First-principles data

crystal	system	method	remark	result
free-standing (010) slab of monoclinic (P21/c) HfO2 with 6 cation layers	adsorbate density 3 H2O/26 Å² on each face	one-shot HSE06 on r²SCAN+rVV10 orbitals and geometries	the same calculation in r2SCAN+rVV10 missed its lab check	E_surf (mean of both faces, relative to the crystal and free H2O at 0 K) -0.41 J/m²; integral adsorption energy per H2O, starting from the uncovered film (negative for exothermic uptake) -1.010 eV
a free-standing (110) film of 6 cation layers cut from tetragonal (P42/nmc) ZrO2	indexed on a 3.6 × 3.6 × 5.2 Å cell, with 1 × (O replaced by 2 F) on each face per 26 Å² cell	LDA on r²SCAN+rVV10 geometries	not checked against measurements; it may have no barrier to the lower form; only metastable	E_surf (mean of both faces, relative to the crystal and free HF and H2O at 0 K) 0.42 J/m²; relative energy ΔE with the bulk m-phase (P21/c) and isolated HF and H2O at 0 K as reference states 169.4 meV per cation; surface reaction energy for HF on the bare film, per O swapped for 2 F with H2O eliminated (negative if downhill) -2.866 eV; absolute difference in E_vac between the top and bottom surfaces 0.04 eV
free-standing (-111) slab of monoclinic (P21/c) Hf0.5Zr0.5O2 with 8 cation layers	lateral cell dimensions optimized, areas counted as cut, Hf and Zr on alternating atomic planes, nothing adsorbed	PBEsol on r²SCAN+rVV10 geometries	not checked against measurements	E_surf (mean of both faces) 1.10 J/m²; ΔE_tot w.r.t. the bulk P21/c phase 188.0 meV per cation; absolute difference in E_vac between the top and bottom surfaces 0.04 eV